## saddle point for the gas-phase NbBr5 + AlH3 → NbHBr4 + AlH2Br ligand-exchange reaction, step 2 of 2 on the singlet surface
ωB97X-D3(BJ) results
d(Al–Br) for the bond formed by the reaction: 2.36 Å
MBO of the Al–Br bond that forms in the reaction: 0.75

## gaseous AlBr2⁺, singlet, cation of: aluminium dibromide
ωB97X-D3(BJ) results
Al–Br distance (center to ligand): 2.139 Å
Br–Al–Br angle: 180 degrees

## post-reaction complex of the ligand exchange TiBr4 + Al(C2H5)3 → Ti(C2H5)Br3 + Al(C2H5)2Br in the gas phase, singlet spin state
ωB97X-D3(BJ) results
d(Al–Br) for the bond formed by the reaction: 2.43 Å
MBO of the Al–Br bond that forms in the reaction: 0.61

## saddle point for the gas-phase BBr3 + Al(CH3)3 → BBr2CH3 + Al(CH3)2Br ligand-exchange reaction, on the singlet surface
ωB97X-D3(BJ) results
distance between the Al and Br atoms of the bond being made: 2.63 Å
Mayer bond order of the forming Al-Br bond: 0.33